Simulation summary

crystal; symmetry; system; theory; remark; result
SrPd4F12; Im-3, no. 204; -; r2SCAN meta-GGA; "has imaginary modes; may be too low, without LO-TO splitting"; maximum phonon frequency 549 cm⁻¹
ordered Sn0.5Ge0.5Te; Pm, no. 6; hole carriers; HSE06+SOC; -; "Seebeck coefficient S at T = 900 K and doping concentration 1e+19 cm⁻³ 239 uV/K; Seebeck coefficient S at T = 900 K and doping concentration 1e+20 cm⁻³ 219 uV/K; Seebeck coefficient S at T = 900 K and doping concentration 1e+21 cm⁻³ 86 uV/K"
AgIn5S8; P-42m; -; HSE06 hybrid DFT; -; "high-frequency dielectric constant 5.55; optical index n 2.36; refractive index anisotropy (Δn) 0.009; optical reflectivity at photon energies below Eg 0.163; optical polarizability 50.6 Å³ per formula unit"
CdGa4Sb4S; R3m; at 600 K; r2SCAN+rVV10; -; "wavenumber below which vibrational modes carry 50% of the heat current 36 cm⁻¹; wavenumber below which vibrational modes carry 90% of the heat current 86 cm⁻¹"
AgBiW2O8; I-4, no. 82; -; r2SCAN meta-GGA; -; "ordinary refractive index 2.263; refractive index for light polarized along the c axis 2.186"
Ca2Cu5Al5; Pmmm; -; r2SCAN meta-GGA; -; "relative increase in electrical resistivity with temperature at 300 K 0.38 % per K; specific electrical resistance at 77 K 1.8 micro-ohm cm; 8 nm wire resistivity at 300 K along the best of three axes 18 micro-ohm cm; electronic mean free path λ at T = 300 K weighted by contribution to the current 11 nm; τ_Drude (300 K) 14 fs; κe (Wiedemann–Franz, 300 K) 55 W/(m K)"
BeAlB; F-43m, no. 216; conduction-band electrons; HSE06+SOC; -; "Seebeck coefficient S at T = 600 K and doping concentration 1e+18 cm⁻³ -19 uV/K; Seebeck coefficient S at T = 600 K and doping concentration 1e+19 cm⁻³ -184 uV/K; Seebeck coefficient S at T = 600 K and doping concentration 1e+20 cm⁻³ -146 uV/K; Seebeck coefficient S at T = 600 K and doping concentration 1e+21 cm⁻³ -46 uV/K"
CaSi2O5; P-1, no. 2; calculated at 300 K; r2SCAN meta-GGA; -; "v_median of heat carriers along the axis of smallest κ 2.5 km/s; median τ of heat-carrying phonons along the direction of lowest κ 5.0 ps"